BaLaCuO4 (C2/m) / DFT (r2SCAN) / calculated band gap: 0.19 eV